Computed values

* TiWSi2O8 in No. 44, 1/1 superlattice: PBEsol+DMFT largest long-lived d-shell local moment in the paramagnetic state 0.925 μB, max. d-shell μ_inst 1.445 μB
* Ir3Ni2 in No. 166: PBEsol+DMFT largest long-lived d-shell local moment in the paramagnetic state 0.189 μB, max. d-shell μ_inst 1.053 μB, mass enhancement factor 1.373
* TaNiPt in No. 12, 2/2 superlattice: PBEsol+DMFT largest long-lived d-shell local moment in the paramagnetic state 0.052 μB, max. d-shell μ_inst 1.044 μB, mass enhancement factor 1.127
* MoMnCoGa in F-43m: PBEsol+DMFT largest long-lived d-shell local moment in the paramagnetic state 0.599 μB, max. d-shell μ_inst 1.983 μB, mass enhancement factor 1.798
* Hf2CrCd in No. 123: PBEsol+DMFT largest long-lived d-shell local moment in the paramagnetic state 0.457 μB, max. d-shell μ_inst 1.934 μB, mass enhancement factor 1.213
* NbIrSi in Pnma: PBEsol+DMFT largest long-lived d-shell local moment in the paramagnetic state 0.068 μB, max. d-shell μ_inst 1.717 μB, mass enhancement factor 1.070
* CdTiGa2 in No. 123: PBEsol+DMFT largest long-lived d-shell local moment in the paramagnetic state 0.152 μB, max. d-shell μ_inst 1.679 μB, mass enhancement factor 1.150
* PdNi3Ge2 in No. 99: PBEsol+DMFT largest long-lived d-shell local moment in the paramagnetic state 0.027 μB, max. d-shell μ_inst 0.987 μB, mass enhancement factor 1.195
* NbSeS in No. 160, 1/1 superlattice: PBEsol+DMFT largest long-lived d-shell local moment in the paramagnetic state 0.183 μB, max. d-shell μ_inst 1.692 μB, mass enhancement factor 1.127
* FeCo2Pt2Pd3 in No. 107, 1/1 superlattice: PBEsol+DMFT largest long-lived d-shell local moment in the paramagnetic state 2.785 μB, max. d-shell μ_inst 2.946 μB
* Ti2Cu3 in I4/mmm: PBEsol+DMFT largest long-lived d-shell local moment in the paramagnetic state 0.379 μB, max. d-shell μ_inst 1.700 μB, mass enhancement factor 1.358
* MgZrCo4 in No. 216: PBEsol+DMFT largest long-lived d-shell local moment in the paramagnetic state 0.346 μB, max. d-shell μ_inst 1.461 μB, mass enhancement factor 1.632
* NbMo2Ru3 in No. 187: PBEsol+DMFT largest long-lived d-shell local moment in the paramagnetic state 0.102 μB, max. d-shell μ_inst 1.771 μB, mass enhancement factor 1.144
* FeN2 in Pnnm: PBEsol+DMFT largest long-lived d-shell local moment in the paramagnetic state 0.828 μB, max. d-shell μ_inst 1.778 μB, mass enhancement factor 2.036
* Co2AsTe2, sheet, two layers, parallel, Te over Te: PBEsol+DMFT largest long-lived d-shell local moment in the paramagnetic state 0.099 μB, max. d-shell μ_inst 1.348 μB, mass enhancement factor 1.264
* NiIrGe2 in Pmc21, 1 + 1 superlattice: PBEsol+DMFT largest long-lived d-shell local moment in the paramagnetic state 0.012 μB, max. d-shell μ_inst 0.989 μB, mass enhancement factor 1.078
* CoIrNiPtCu6 in No. 1, 2/2 superlattice: PBEsol+DMFT largest long-lived d-shell local moment in the paramagnetic state 1.090 μB, max. d-shell μ_inst 1.680 μB, mass enhancement factor 2.096
* NbAs in No. 109: PBEsol+DMFT largest long-lived d-shell local moment in the paramagnetic state 0.080 μB, max. d-shell μ_inst 1.731 μB, mass enhancement factor 1.089
* LaCoGa2Bi in No. 123: PBEsol+DMFT largest long-lived d-shell local moment in the paramagnetic state 0.159 μB, max. d-shell μ_inst 1.342 μB, mass enhancement factor 1.149
* ScCoB2 in No. 38: PBEsol+DMFT largest long-lived d-shell local moment in the paramagnetic state 0.218 μB, max. d-shell μ_inst 1.459 μB, mass enhancement factor 1.236
* ScTiGe in No. 129: PBEsol+DMFT largest long-lived d-shell local moment in the paramagnetic state 0.299 μB, max. d-shell μ_inst 1.662 μB, mass enhancement factor 1.220
* TaWCo8Cu2 in No. 115, 2/2 superlattice: PBEsol+DMFT largest long-lived d-shell local moment in the paramagnetic state 0.409 μB, max. d-shell μ_inst 1.492 μB, mass enhancement factor 1.621